r2SCAN predicts that an In atom (bonded to 6 O; 3.54 Å from the defect) at interstitial H (charge -1; as H on metal; nearest metals Zn at 1.7 Å, Zn at 1.8 Å, Zn at 2.8 Å, Zn at 3.1 Å and In at 3.5 Å) in non-crystalline In-Zn oxide of metal composition In:Zn = 1:1 (remark: not checked against measurements; a learned potential made the glass; usually not the lowest form at this charge; without the cell's charged background, about 0.2 eV higher per unit of positive charge; with the core hole its sign may differ) has an initial-state In 1s core-level binding energy shift relative to the In average in the defect-free film of 0.11 eV and an initial-state In 1s core-level binding energy shift relative to the same atom in the defect-free structure of 0.03 eV.
r2SCAN predicts that an In atom (with a share of the trapped electrons; neighbours O at 2.09, 2.12 and 2.16 Å; nearest metal Zn at 3.31 Å; 3.99 Å from the defect) at interstitial H (charge -1; as a hydroxyl; nearest metals Zn at 2.1 Å, Zn at 2.4 Å, In at 2.7 Å, In at 2.8 Å and In at 2.9 Å) in non-crystalline In-Zn oxide of metal composition In:Zn = 2:1 (remark: not checked against measurements; a learned potential made the glass; it may ionize in a larger cell; metals trap two of the electrons, and in HSE06 such forms are almost never as stable as charge +1; without the cell's charged background, about 0.2 eV higher per unit of positive charge; with the core hole its sign may differ) has an initial-state In 1s core-level binding energy shift relative to the In average in the defect-free film of 0.17 eV and an initial-state In 1s core-level binding energy shift relative to the same atom in the defect-free structure of -0.14 eV.
r2SCAN predicts that an In atom (bonded to 5 O; to 6 O without the defect; 2.51 Å from the defect) at an O vacancy (charge +2; the missing O was bonded to 2 In and 2 Ga; nearest metals Ga at 2.0 Å, Ga at 2.1 Å, In at 2.4 Å, In at 2.5 Å and Ga at 3.2 Å) in amorphous In-Ga oxide (In:Ga = 1:1) (remark: not checked against measurements; a learned potential made the glass; without the cell's charged background, about 0.2 eV higher per unit of positive charge; with the core hole its sign may differ) has an initial-state In 1s core-level binding energy shift relative to the In average in the defect-free film of -0.12 eV and an initial-state In 1s core-level binding energy shift relative to the same atom in the defect-free structure of 0.26 eV.
r2SCAN predicts that an In atom (bonded to 5 O; to 6 O without the defect; 2.90 Å from the defect) at an O vacancy holding one H (charge +1; as H on metal; the missing O was bonded to 4 In; nearest metals In at 2.1 Å, In at 2.1 Å, In at 2.5 Å, In at 2.9 Å and Zn at 3.7 Å) in In-Ga-Zn oxide (amorphous, 10:1:1 metal atomic ratio) (remark: not checked against measurements; a learned potential made the glass; without the cell's charged background, about 0.2 eV higher per unit of positive charge; with the core hole its sign may differ) has an initial-state In 1s core-level binding energy shift relative to the In average in the defect-free film of 0.14 eV and an initial-state In 1s core-level binding energy shift relative to the same atom in the defect-free structure of -0.26 eV.
r2SCAN predicts that an In atom (with a share of the trapped electrons; neighbours O at 2.14, 2.16, 2.29 and 2.41 Å; nearest metal Ga at 2.66 Å; 1.81 Å from the defect) at an O vacancy (charge 0; the missing O was bonded to 1 In and 2 Ga; nearest metals In at 1.8 Å, Ga at 1.8 Å, Ga at 3.0 Å, Ga at 3.1 Å and Ga at 3.5 Å) in non-crystalline In-Ga oxide of metal composition In:Ga = 1:5 (remark: not checked against measurements; a learned potential made the glass; with the core hole its sign may differ) has an initial-state In 1s core-level binding energy shift relative to the In average in the defect-free film of 0.34 eV and an initial-state In 1s core-level binding energy shift relative to the same atom in the defect-free structure of 0.19 eV.
r2SCAN gives an In atom (bonded to 4 O; 3.12 Å from the defect) at an O vacancy holding two H (charge +2; as one H on metal and a hydroxyl; the missing O was bonded to 1 In and 2 Ga; nearest metals Ga at 1.9 Å, In at 2.1 Å, Ga at 2.5 Å, In at 3.1 Å and Ga at 3.5 Å) in amorphous In-Ga-Zn oxide (In:Ga:Zn = 2:3:1) (remark: not checked against measurements; a learned potential made the glass; without the cell's charged background, about 0.2 eV higher per unit of positive charge; with the core hole its sign may differ) an initial-state In 1s core-level binding energy shift relative to the In average in the defect-free film of 0.38 eV and an initial-state In 1s core-level binding energy shift relative to the same atom in the defect-free structure of 0.16 eV.
r2SCAN predicts that an In atom (bonded to 6 O; 3.84 Å from the defect) at an O vacancy holding one H (charge +1; as H on metal; the missing O was bonded to 2 In and 2 Zn; nearest metals Zn at 1.9 Å, In at 2.2 Å, In at 2.3 Å, Zn at 2.7 Å and In at 3.8 Å) in non-crystalline In-Zn oxide of metal composition In:Zn = 5:1 (remark: not checked against measurements; a learned potential made the glass; without the cell's charged background, about 0.2 eV higher per unit of positive charge; with the core hole its sign may differ) has an initial-state In 1s core-level binding energy shift relative to the In average in the defect-free film of -0.71 eV and an initial-state In 1s core-level binding energy shift relative to the same atom in the defect-free structure of 0.02 eV.
r2SCAN gives an In atom (bonded to 6 O; 3.48 Å from the defect) at an O vacancy holding one H (charge +1; as H on metal; the missing O was bonded to 2 In, 1 Ga and 1 Zn; nearest metals Ga at 1.8 Å, Zn at 2.3 Å, In at 2.6 Å, In at 2.9 Å and In at 3.1 Å) in amorphous In-Ga-Zn oxide (In:Ga:Zn = 3:1:1) (remark: not checked against measurements; a learned potential made the glass; without the cell's charged background, about 0.2 eV higher per unit of positive charge; with the core hole its sign may differ) an initial-state In 1s core-level binding energy shift relative to the In average in the defect-free film of -0.04 eV and an initial-state In 1s core-level binding energy shift relative to the same atom in the defect-free structure of 0.16 eV.
r2SCAN predicts that an In atom (with a share of the trapped electrons; neighbours O at 2.12, 2.15, 2.17 and 2.33 Å; nearest metal In at 2.86 Å; 2.04 Å from the defect) at an O vacancy (charge 0; the missing O was bonded to 3 In and 1 Zn; nearest metals In at 1.8 Å, In at 2.0 Å, Zn at 2.5 Å, In at 2.7 Å and In at 3.5 Å) in non-crystalline In-Zn oxide of metal composition In:Zn = 1:3 (remark: not checked against measurements; a learned potential made the glass; it may ionize in a larger cell; with the core hole its sign may differ) has an initial-state In 1s core-level binding energy shift relative to the In average in the defect-free film of 0.39 eV and an initial-state In 1s core-level binding energy shift relative to the same atom in the defect-free structure of 0.33 eV.
r2SCAN gives an In atom (neighbours O at 2.11, 2.13, 2.16, 2.22, 2.33 and 2.39 Å; nearest metal Ga at 2.90 Å; 3.64 Å from the defect) at an O vacancy (charge +2; the missing O was bonded to 1 In, 2 Ga and 1 Zn; nearest metals Zn at 2.2 Å, Ga at 2.3 Å, Ga at 2.4 Å, In at 2.5 Å and Zn at 3.4 Å) in amorphous In-Ga-Zn oxide (In:Ga:Zn = 3:1:2) (remark: not checked against measurements; a learned potential made the glass; without the cell's charged background, about 0.2 eV higher per unit of positive charge; with the core hole its sign may differ) an initial-state In 1s core-level binding energy shift relative to the In average in the defect-free film of 0.19 eV and an initial-state In 1s core-level binding energy shift relative to the same atom in the defect-free structure of 0.40 eV.
r2SCAN gives an In atom (with a share of the trapped electrons; neighbours O at 2.09, 2.18, 2.19 and 2.43 Å; nearest metal Zn at 2.64 Å; 1.78 Å from the defect) at an O vacancy with one H 3.6 Å away (charge -1; as H on metal; the missing O was bonded to 2 In, 1 Ga and 1 Zn; the metals nearest to the vacant site are Zn at 1.8 Å, In at 1.8 Å, Zn at 2.5 Å, In at 2.7 Å and In at 3.5 Å) in amorphous In-Ga-Zn oxide (In:Ga:Zn = 4:1:1) (remark: not checked against measurements; a learned potential made the glass; it may ionize in a larger cell; metals trap two of the electrons, and in HSE06 such forms are almost never as stable as charge +1; without the cell's charged background, about 0.2 eV higher per unit of positive charge; with the core hole its sign may differ) an initial-state In 1s core-level binding energy shift relative to the In average in the defect-free film of 0.12 eV and an initial-state In 1s core-level binding energy shift relative to the same atom in the defect-free structure of -0.11 eV.
r2SCAN gives an In atom (neighbours O at 2.10, 2.19, 2.20, 2.26 and 2.30 Å; H at 1.80 Å; nearest metal Ga at 3.03 Å; 1.8 Å from the defect) at an O vacancy with one H 2.3 Å away (charge -1; as H on metal; the missing O was bonded to 1 In and 3 Ga; the metals nearest to the vacant site are Ga at 1.6 Å, Ga at 1.7 Å, Ga at 2.3 Å, In at 2.7 Å and Ga at 3.3 Å) in non-crystalline In-Ga oxide of metal composition In:Ga = 1:2 (remark: not checked against measurements; a learned potential made the glass; metals trap two of the electrons, and in HSE06 such forms are almost never as stable as charge +1; without the cell's charged background, about 0.2 eV higher per unit of positive charge; with the core hole its sign may differ) an initial-state In 1s core-level binding energy shift relative to the In average in the defect-free film of -0.25 eV and an initial-state In 1s core-level binding energy shift relative to the same atom in the defect-free structure of -0.33 eV.
r2SCAN predicts that an In atom (bonded to 5 O; 3.45 Å from the defect) at an O vacancy with one H 2.1 Å away (charge -1; as H on metal; the missing O was bonded to 1 Ga and 2 Zn; the metals nearest to the vacant site are Zn at 1.4 Å, Ga at 1.6 Å, Zn at 2.8 Å, Zn at 3.4 Å and Zn at 3.6 Å) in amorphous form of InGaZnO4 (remark: not checked against measurements; a learned potential made the glass; metals trap two of the electrons, and in HSE06 such forms are almost never as stable as charge +1; without the cell's charged background, about 0.2 eV higher per unit of positive charge; with the core hole its sign may differ) has an initial-state In 1s core-level binding energy shift relative to the In average in the defect-free film of -0.01 eV and an initial-state In 1s core-level binding energy shift relative to the same atom in the defect-free structure of 0.05 eV.
r2SCAN gives an In atom (with a share of the trapped electrons; neighbours O at 2.16, 2.24, 2.26, 2.48 and 2.49 Å; nearest metal Ga at 2.72 Å; 2.92 Å from the defect) at interstitial H (charge -1; as a hydroxyl; nearest metals Ga at 2.3 Å, Ga at 2.4 Å, In at 2.5 Å, Ga at 2.6 Å and In at 2.9 Å) in In-Ga-Zn oxide (amorphous, 1:2:1 metal atomic ratio) (remark: not checked against measurements; a learned potential made the glass; metals trap two of the electrons, and in HSE06 such forms are almost never as stable as charge +1; includes a lasting rearrangement of the glass; without the cell's charged background, about 0.2 eV higher per unit of positive charge; with the core hole its sign may differ) an initial-state In 1s core-level binding energy shift relative to the In average in the defect-free film of 0.44 eV and an initial-state In 1s core-level binding energy shift relative to the same atom in the defect-free structure of 0.49 eV.
r2SCAN gives an In atom (bonded to 5 O; 3.79 Å from the defect) at interstitial H (charge +1; as a hydroxyl; nearest metals Ga at 2.3 Å, Ga at 2.4 Å, Ga at 2.7 Å, Ga at 3.0 Å and Ga at 3.0 Å) in In-Ga-Zn oxide (amorphous, 1:4:1 metal atomic ratio) (remark: not checked against measurements; a learned potential made the glass; without the cell's charged background, about 0.2 eV higher per unit of positive charge; with the core hole its sign may differ) an initial-state In 1s core-level binding energy shift relative to the In average in the defect-free film of -0.12 eV and an initial-state In 1s core-level binding energy shift relative to the same atom in the defect-free structure of 0.01 eV.
r2SCAN predicts that an In atom (bonded to 5 O and 1 H; to 6 O without the defect; 2.26 Å from the defect) at an O vacancy holding one H (charge +1; as H on metal; the missing O was bonded to 4 In; nearest metals In at 1.9 Å, In at 2.3 Å, In at 2.6 Å, In at 2.8 Å and In at 3.3 Å) in non-crystalline In-Ga oxide of metal composition In:Ga = 3:1 (remark: not checked against measurements; a learned potential made the glass; without the cell's charged background, about 0.2 eV higher per unit of positive charge; with the core hole its sign may differ) has an initial-state In 1s core-level binding energy shift relative to the In average in the defect-free film of -0.29 eV and an initial-state In 1s core-level binding energy shift relative to the same atom in the defect-free structure of 0.29 eV.
r2SCAN gives an In atom (with a share of the trapped electrons; neighbours O at 2.13, 2.18, 2.24 and 2.39 Å; nearest metal Ga at 2.73 Å; 1.68 Å from the defect) at an O vacancy (charge 0; the missing O was bonded to 2 In and 1 Ga; nearest metals Ga at 1.5 Å, In at 1.7 Å, In at 2.2 Å, Ga at 3.3 Å and Ga at 3.5 Å) in In-Ga-Zn oxide (amorphous, 1:1:2 metal atomic ratio) (remark: not checked against measurements; a learned potential made the glass; with the core hole its sign may differ) an initial-state In 1s core-level binding energy shift relative to the In average in the defect-free film of 0.27 eV and an initial-state In 1s core-level binding energy shift relative to the same atom in the defect-free structure of 0.25 eV.
r2SCAN predicts that an In atom (bonded to 5 O; 3.07 Å from the defect) at an O vacancy holding one H (charge -1; as H on metal; the missing O was bonded to 1 In, 1 Ga and 1 Zn; nearest metals Ga at 1.5 Å, In at 1.8 Å, Zn at 2.1 Å, In at 3.6 Å and In at 3.6 Å) in In-Ga-Zn oxide (amorphous, 2:1:1 metal atomic ratio) (remark: not checked against measurements; a learned potential made the glass; it may ionize in a larger cell; metals trap two of the electrons, and in HSE06 such forms are almost never as stable as charge +1; without the cell's charged background, about 0.2 eV higher per unit of positive charge; with the core hole its sign may differ) has an initial-state In 1s core-level binding energy shift relative to the In average in the defect-free film of -0.37 eV and an initial-state In 1s core-level binding energy shift relative to the same atom in the defect-free structure of 0.00 eV.
r2SCAN predicts that an In atom (neighbours O at 2.06, 2.10, 2.16, 2.16 and 2.31 Å; nearest metal In at 3.13 Å; 2.87 Å from the defect) at interstitial H (charge +1; as a hydroxyl; nearest metals In at 2.6 Å, In at 2.7 Å, In at 2.8 Å, In at 2.9 Å and In at 2.9 Å) in amorphous form of In2O3 (remark: not checked against measurements; a learned potential made the glass; without the cell's charged background, about 0.2 eV higher per unit of positive charge; with the core hole its sign may differ) has an initial-state In 1s core-level binding energy shift relative to the In average in the defect-free film of 0.23 eV and an initial-state In 1s core-level binding energy shift relative to the same atom in the defect-free structure of 0.40 eV.
r2SCAN gives an In atom (bonded to 6 O; 3.78 Å from the defect) at an O vacancy holding one H (charge -1; as H on metal; the missing O was bonded to 1 In and 2 Ga; nearest metals Ga at 1.7 Å, Ga at 1.9 Å, In at 1.9 Å, In at 3.2 Å and In at 3.3 Å) in non-crystalline In-Ga oxide of metal composition In:Ga = 2:1 (remark: not checked against measurements; a learned potential made the glass; it may ionize in a larger cell; metals trap two of the electrons, and in HSE06 such forms are almost never as stable as charge +1; without the cell's charged background, about 0.2 eV higher per unit of positive charge; with the core hole its sign may differ) an initial-state In 1s core-level binding energy shift relative to the In average in the defect-free film of 0.16 eV and an initial-state In 1s core-level binding energy shift relative to the same atom in the defect-free structure of 0.07 eV.
r2SCAN gives an In atom (bonded to 5 O; 3.78 Å from the defect) at interstitial H (charge -1; as H on metal; nearest metals Ga at 1.6 Å, In at 2.1 Å, In at 2.9 Å, Zn at 3.4 Å and Ga at 3.7 Å) in In-Ga-Zn oxide (amorphous, 2:1:3 metal atomic ratio) (remark: not checked against measurements; a learned potential made the glass; usually not the lowest form at this charge; includes a lasting rearrangement of the glass; without the cell's charged background, about 0.2 eV higher per unit of positive charge; with the core hole its sign may differ) an initial-state In 1s core-level binding energy shift relative to the In average in the defect-free film of 0.00 eV and an initial-state In 1s core-level binding energy shift relative to the same atom in the defect-free structure of 0.18 eV.
r2SCAN predicts that an In atom (bonded to 5 O; 3.99 Å from the defect) at an O vacancy holding two H (charge 0; as two H on metals; the missing O was bonded to 1 In, 1 Ga and 2 Zn; nearest metals Ga at 1.8 Å, Zn at 2.1 Å, In at 2.4 Å, Zn at 2.6 Å and Ga at 3.3 Å) in In-Ga-Zn oxide (amorphous, 1:1:4 metal atomic ratio) (remark: not checked against measurements; a learned potential made the glass; with the core hole its sign may differ) has an initial-state In 1s core-level binding energy shift relative to the In average in the defect-free film of 0.08 eV and an initial-state In 1s core-level binding energy shift relative to the same atom in the defect-free structure of 0.04 eV.